Simulation summary

crystal  space group  case  theory  remark  result
Ge2PbCl7F  Cm  on the lattice of Ge2SnCl7F  r²SCAN+rVV10  -  m$_{h}$* (harmonic average over directions) 1.471 mₑ
potassium lanthanum tin oxide KLaSn$_{2}$O$_{6}$  No. 123  -1.2% [100] uniaxial strain  vdW-DF-cx  doubtful  m$_{h}$* (harmonic average over directions) 2.333 mₑ
Y2WO6  C2/m  -  DFT-r2SCAN  -  m$_{h}$* (harmonic average over directions) 2.399 mₑ
Cd$_{2}$Pb$_{2}$S$_{2}$SeTe  No. 38  -  DFT-PBEsol  -  m$_{h}$* (harmonic average over directions) 0.489 mₑ
YGe2TaO8  I-4m2  -  LAK  -  m$_{h}$* (harmonic average over directions) 2.771 mₑ
Sn$_{3}$S$_{4}$Se$_{2}$  -  2D sheet, +1.5% in-plane biaxial strain  PBEsol+D3  -  m$_{h}$* (harmonic average over directions) 0.420 mₑ
WOBr4  I4  -0.75% biaxial strain in the (001) plane  r²SCAN+rVV10  doubtful  m$_{h}$* (harmonic average over directions) 0.794 mₑ
Ga$_{4}$AlAs$_{3}$Sb$_{2}$  No. 44  at 2 gigapascals  LAK  -  m$_{h}$* (harmonic average over directions) 0.164 mₑ
C22H15F2O6P  P1  -  MGGAC  doubtful  m$_{h}$* (harmonic average over directions) 2.510 mₑ
triclinic bismuth orthoniobate  -  under biaxial strain of +1% in the (010) plane  DFT-r2SCAN  -  m$_{h}$* (harmonic average over directions) 1.490 mₑ; total energy per atom referenced to zero strain 1.216 meV per atom; mean in-plane stress (negative in compression) 1.754 GPa
BaAs$_{2}$O$_{6}$  No. 15  +0.75% [001] uniaxial strain  DFT-PBEsol  doubtful  m$_{h}$* (harmonic average over directions) 1.753 mₑ
HgPb$_{4}$SSe$_{4}$  No. 160  -  DFT-r2SCAN  doubtful  m$_{h}$* (harmonic average over directions) 0.593 mₑ